Within r2SCAN+rVV10//rev-vdW-DF2, SiCl4 adsorbed on W(110) (remark: the same calculation in rev-vdW-DF2 missed its lab check on binding energies) is found to have a harmonic ΔG_ads at 200 °C, 10 Pa of 0.44 eV, a harmonic ΔG_ads at 300 °C, 10 Pa of 0.67 eV and a harmonic ΔG_ads at 400 °C, 10 Pa of 0.90 eV.
The point defect N_O in monoclinic hafnium oxide [P21/c] (charge +4, at a 3-fold site of O, C1 symmetry, local vibrational mode: the 2nd highest of 2, an asymmetric O-N-O stretch) was studied in RPBE at r2SCAN's lattice (remark: its lab check passed, but had no case like this), where its harmonic wavenumber equals 907 cm-1.
Within LAK on r2SCAN geometries, an H atom (neighbours Zn at 1.76 Å (which has 3 O), Zn at 1.83 Å (3 O), Zn at 1.93 Å (4 O); nearest O at 2.64 and 2.65 Å) at an O vacancy holding one H (charge +1; as H on metal; the missing O was bonded to 1 In and 3 Zn; nearest metals Zn at 1.9 Å, Zn at 1.9 Å, Zn at 1.9 Å, In at 2.4 Å and Zn at 3.4 Å) in amorphous oxide with a metal composition of In:Ga:Zn = 1:1:4 (remark: such values missed their lab check, which had only other elements; a learned potential made the glass; the sign means little, as η is near 1) is found to have a nuclear quadrupole coupling constant C_Q of ²H of 0.036 MHz and an electric-field-gradient (EFG) asymmetry η of 0.99.
The (10-12) surface plane of Al5W [P6322] (outer planes as cut: Al2/AlW/Al2/Al2 at depths of 0.0/0.5/1.0/1.5 Å) was studied in optB88-vdW//rev-vdW-DF2 (remark: not checked against measurements), where its E_vac − E_F equals 4.55 eV.
An In atom (bonded to 5 O; to 6 O without the defect; 2.17 Å from the defect) at an O vacancy holding one H (charge -1; as H on metal; the missing O was bonded to 3 In and 1 Ga; nearest metals In at 1.6 Å, In at 1.8 Å, In at 2.2 Å, Zn at 3.5 Å and Ga at 3.6 Å) in am-InGaZnO4 was studied in DFT-r2SCAN (remark: such values missed their lab check, which had only other elements; a learned potential made the glass; metals trap two of the electrons, and in HSE06 such forms are almost never as stable as charge +1), where its quadrupole coupling constant C_Q of ¹¹⁵In equals -154 MHz and its electric-field-gradient (EFG) asymmetry η equals 0.20.
tetragonal (P42/nmc) HfO2 doped with 12.5 at.% Sn (cation basis) (stress-free, one quasi-random Hf28Sn4O64 cell) was studied in DFT-r2SCAN (remark: not checked against measurements; the tetragonal cell is distorted, and is tetragonal only on average), where its shortest lattice parameter of the pseudocubic cell equals 5.070 Å, its intermediate pseudo-cubic cell parameter equals 5.076 Å and its largest pseudocubic lattice parameter equals 5.252 Å.
The etch step (*Ge)(*Si)SiF2 → the surface without it + SiF2(g) (SiF2 leaving; once the site has reacted with 1 F2) on Si0.5Ge0.5(100)-(2×1) slab with every dimer atom bonded to a single F (at a site where one Si atom starts bonded to F at 1.59, F at 1.59, Si at 2.34, Ge at 2.38 Å, 1.22 nm² cell) was studied in r2SCAN+rVV10 (remark: this method missed its lab check on desorption; one random arrangement of the alloy), where its ΔE to the separated products equals 3.28 eV.
Within RPBE//rev-vdW-DF2, the reaction MoO2(acac)2(g) + 2 SiH4(g) → Mo(s) + 2 Hacac(g) + 2 SiO(g) + 3 H2(g) (Hacac: acetylacetone (enol), acac: acetylacetonate) (remark: this method missed its lab check, putting depositions too far uphill) is found to have a reaction energy (electronic) of 2.68 eV, a ΔG at 200 °C with each gas at 1 bar of -0.11 eV, a ΔG at 300 °C with each gas at 1 bar of -0.67 eV and a ΔG at 400 °C with each gas at 1 bar of -1.23 eV.
The point defect Sb_N in wurtzite gallium nitride [P63mc] (charge +1, spin 1/2, about C1 symmetry, nucleus: Ga with 3 N at 1.91 to 1.94 Å and 1 Sb at 2.42 Å, 2.42 Å from the atom with the most spin) was studied in r2SCAN on HSE06 geometries, where its ⁶⁹Ga quadrupole coupling constant equals 22.0 MHz and its atomic spin population (Voronoi partitioning) equals 0.027 electrons.
The point defect N_O in α-quartz silica [P3221] (charge +1, spin 1, about C1 symmetry, nucleus: O with 2 Si at 1.58 to 1.63 Å, 2.67 Å from the atom with the most spin) was studied in DFT-HSE06 (remark: HSE06, which gave the structure, may spread the hole too far), where its p-projected spin magnetization within the atom's PAW sphere equals 0.038 electrons.
Within ωB97M-V/SMD//B3LYP-D4, the third transition state in the aqueous cleavage of the Si-O bond of Si(OH)F2-OSiH3 (a cluster model of SiO2) by acid hydrolysis with H3O⁺ (3 further explicit waters, etchant at 1 mol/L, associative path; at this point: H transfer) is found to have a Wiberg bond order between the central Si and the leaving O of 0.39, an IAO charge on the central Si atom of 2.00 e and a charge of the departing O atom in the intrinsic atomic orbital basis of -0.83 e.
the gas-phase reaction ZnCpCl → ZnCp + Cl was studied in ωB97M(2)//PBE0-D3(BJ), where its bond dissociation enthalpy, ΔH_298 equals 423.2 kJ/mol.
Within ωB97X-D3(BJ), gaseous PtH(OH)Cl2(CO) is found to have a dipole moment μ of 3.24 D.
the gas-phase reaction MgCl(OSiMe3) → MgCl + OSiMe3 was studied in a collision-limit estimate on CCSD(T)//PBE0-D3(BJ) (remark: not checked against measurements), where its log10 of an upper bound on the high-pressure rate constant in s⁻¹ at 200 °C equals -35.5, its log10 of an upper bound on the high-pressure rate constant in s⁻¹ at 300 °C equals -26.1 and its log10 of an upper bound on the high-pressure rate constant in s⁻¹ at 400 °C equals -19.4.
the aqueous cleavage of the Si-N bond of Si(NH2)3-NHSiH3 (a cluster model of silicon nitride) by water (helped by H2PO4⁻) (3 further explicit waters, etchant at 1 mol/L, associative path) was studied in ωB97M-V/SMD//B3LYP-D4 (remark: this method missed its lab check; another path, with a much lower barrier, may be taken instead; ωB97M-V's Si-N barriers are far below those from measured etch rates), where its contribution of the gas-phase electronic energy to Δ‡G at T = 25 °C equals 143.6 kJ/mol, its implicit-solvent correction to the activation free energy at 25 °C equals -168.3 kJ/mol, its zero-point component ΔE_ZPE of the Gibbs activation energy at 25 °C equals 10.1 kJ/mol, its thermal enthalpy part of the Gibbs energy barrier at 25 °C equals 0.5 kJ/mol and its contribution of the entropy of activation to ΔG‡ at 25 °C (−TΔS‡) equals 49.9 kJ/mol.
gaseous GeF4(OH2)⁻ (doublet, in loosely held pieces, anion of: aquatetrafluorogermanium) was studied in ωB97X-D3(BJ), where its ZPE equals 0.882 eV, its lowest harmonic vibrational wavenumber equals 20 cm-1 and its largest harmonic wavenumber equals 3841 cm-1.